Calculated properties

| Compound | Symmetry | Functional | Result |
|---|---|---|---|
| O₅TaV | Pnma, #62 | r2SCAN | mean Bader charge (Ta) 3.11 e; mean Bader charge (V) 2.33 e; mean Bader charge (O) -1.09 e |
| BiIrO₆Sr₂ | P2₁/c, #14 | r2SCAN | mean Bader charge (Sr) 1.63 e; mean Bader charge (Bi) 1.96 e; mean Bader charge (Ir) 1.99 e; mean Bader charge (O) -1.20 e |
| Pd₆TeV | P4/mmm, #123 | r2SCAN | mean Bader charge (V) 1.29 e; mean Bader charge (Pd) -0.26 e; mean Bader charge (Te) 0.25 e |
| Pt₂Y₂Zn₁₅ | R-3m, #166 | r2SCAN | mean Bader charge (Y) 1.69 e; mean Bader charge (Pt) -1.07 e; mean Bader charge (Zn) -0.08 e |
| Br₄F₂K₂Pd | C2/m, #12 | r2SCAN+rVV10 | mean Bader charge (K) 0.87 e; mean Bader charge (Pd) 1.10 e; mean Bader charge (Br) -0.39 e; mean Bader charge (F) -0.64 e |
| O₅UV | Pbcm, #57 | r2SCAN+U | mean Bader charge (U) 2.93 e; mean Bader charge (V) 2.35 e; mean Bader charge (O) -1.06 e |
| Ge₂LaO₈Pa | I-4m2, #119 | r2SCAN | mean Bader charge (La) 2.25 e; mean Bader charge (Pa) 3.11 e; mean Bader charge (Ge) 2.45 e; mean Bader charge (O) -1.28 e |
| B₂K₃O₆Sc | P-3m1, #164 | r2SCAN | mean Bader charge (K) 0.84 e; mean Bader charge (Sc) 2.16 e; mean Bader charge (B) 2.39 e; mean Bader charge (O) -1.58 e |
| TbFe6Ge6 | Cmcm | r2SCAN | mean Bader charge (Tb) 1.46 e; mean Bader charge (Fe) 0.15 e; mean Bader charge (Ge) -0.39 e |
| CrNi₅ | P-62m, #189 | r2SCAN | mean Bader charge (Cr) 0.83 e; mean Bader charge (Ni) -0.17 e |
| KSmSe2 | R-3m | r2SCAN+rVV10 | mean Bader charge (K) 0.80 e; mean Bader charge (Sm) 1.88 e; mean Bader charge (Se) -1.34 e |
| C₁₁H₁₄Cl₂N₂Sn | P-1, #2 | r2SCAN+rVV10 | mean Bader charge (N) -1.32 e; mean Bader charge (H) 0.12 e; mean Bader charge (Sn) 1.91 e; mean Bader charge (C) 0.04 e; mean Bader charge (Cl) -0.72 e |